Computed values

1. Ag6SnSO8 (space group #141): HSE06 computed band gap 0.5 eV
2. CoCrH6 (space group #148): PBEsol formation energy 0.2 eV/atom